First-principles data

1. 4H-silicon carbide, Be-P pair (Be_Si–P_Si), 4H polytype, charge -1, on the Si site with 4 C at 1.88 to 1.89 Å and the Si site with 4 C at 1.89 to 1.90 Å, atom: Be with 4 C at 1.87 to 1.97 Å, part of the defect: DFT (r2SCAN) Bader charge of Be (ground state) 1.64 e